Calculated properties

Within r²SCAN, PdScO2 (R-3m) is found to have a ρ_calc of 5.83 g/cm3, a ΔE vs. competing phases of 123 meV atom⁻¹, a cohesive energy per atom of 5.89 eV/atom and a Fermi-level density of states of 0.14 per eV per atom.

Within r²SCAN, NaB3N (P-3m1) is found to have a formation enthalpy of -0.35 eV/atom.

Within PBEsol, Zr19O4N17 (P3m1) is found to have a formation enthalpy of -2.11 eV/atom.

Y5Ag2Bi (I4/mcm) was studied in r²SCAN, where its formation enthalpy equals -0.44 eV/atom.

Within r²SCAN, La4Ir11 (C2/m) is found to have a shear elastic modulus of 63 GPa and an E of 170 GPa.

YAsTe (P4/nmm) was studied in a learned potential, on slabs that it relaxed and DFT didn't, where its area-weighted surface energy of the Wulff shape (MLIP-relaxed slabs, no DFT relaxation) equals 0.62 J/m^2, its area fraction of the dominant facet family in the Wulff shape (MLIP-relaxed slabs, no DFT relaxation) equals 52 %, its Wulff shape flatness (MLIP-relaxed slabs, no DFT relaxation) equals 1.87, its elongation of the Wulff construction from slabs optimized with a machine learning interatomic potential but not with DFT equals 1 and its equilibrium morphology sphericity (slabs optimised by ML potential, not by DFT) equals 0.83.

a (02-21)-oriented Ti5Si surface (R32) was studied in r²SCAN, where its work function equals 3.66 eV.

Within TDDFT on the F centre (PBE0, in an embedded cluster), K3Mg2Cl7 (I4/mmm) is found to have a TDDFT mean energy of the F-centre absorption band of 2.81 eV, a TD-DFT energy of the lowest component of the F-centre absorption band of 2.68 eV and a TD-DFT splitting of the F-centre absorption band of 0.19 eV.